C9H12F9OP (space group R3c); r2SCAN+rVV10; main component Vzz of the EFG tensor at P -0.50 ×10²¹ V/m²; P quadrupolar asymmetry parameter ηQ 0.00; main component Vzz of the EFG tensor at O 7.83 ×10²¹ V/m²; O quadrupolar asymmetry parameter ηQ 0.00; absolute value of the nuclear quadrupole coupling constant of oxygen 4.85 MHz; highest O NQR frequency 1.45 MHz
FeAm2SbO7 (space group Imma); r2SCAN+U shifted to the HSE06 gap; long-wavelength refractive index 2.21; optical dielectric constant 4.90; index of refraction n for 589 nm light 2.43; Δn(λ → ∞) 0.073; 589 nm birefringence 0.123; threshold energy for direct absorption of 1 per micrometer 2.30 eV